At the HSE06 on r²SCAN geometries level, an In atom (neighbours O at 2.02, 2.06, 2.07 and 2.09 Å; nearest metal In at 3.19 Å; 2.45 Å from the defect) at an O vacancy (charge +1; the missing O was bonded to 2 In and 2 Ga; nearest metals Ga at 1.8 Å, Ga at 2.1 Å, In at 2.2 Å, In at 2.5 Å and Zn at 3.3 Å) in non-crystalline In–Ga–Zn oxide with [In]:[Ga]:[Zn] = 2:3:1 (remark: a learned potential made the glass; this form is never the stable one in HSE06) shows a net s spin on the atom (in its PAW sphere) of 0.007 electrons, a net p spin on the atom (in its PAW sphere) of 0.008 electrons and a net d spin on the atom (in its PAW sphere) of 0.004 electrons.

According to PBEsol, the band of the rock of CH3 bonded to N (mixed with the umbrella of CH3 bonded to Si; the highest in wavenumber of 4 such; one mode per cell) at the reacting site after the step SiMe3(NMe2) → SiMe3* + NMe2* on bare AlN(10-10) (0.9 nm² cell) (remark: not checked against measurements; the product may have lower forms; rough, from few k-points) has an infrared intensity (per cell, summed over both in-plane directions) of 3.3 km/mol.

According to ωB97M-V/SMD//B3LYP-D4 with no outer waters, aqueous [Ir(NH3)4(H2O)2]³⁺ (octahedral, singlet) has an intrinsic atomic orbital charge on Ir of 1.20 e, a mean intrinsic atomic orbital charge per ammonia ligand of 0.34 e, a mean intrinsic atomic orbital charge per water ligand of 0.22 e and an intrinsic atomic orbital charge on the most positive H of 0.449 e.

According to rev-vdW-DF2 on r²SCAN+rVV10 geometries, the reaction Si-O + HBr → Si-Br + H-O of one molecule with one Si-O bond in porous organosilicate glass (SiCOH) with a CH3:Si ratio of 2:3 (Si27C18O45H54 model) (at one 1.62 Å bond picked as typical, with the attacked Si bonded to 3 O and 1 C, and the leaving O to 2 Si at an angle of 141° to the bond) (remark: barely checked against measurements; the glass is a bond-switching model; probably about 0.2 eV too low, to judge by coupled cluster on molecules) has a transition-state energy (relative to the free gas and the empty glass) of 1.04 eV and an activation barrier (from the molecule's lowest state beside the bond) of 1.38 eV.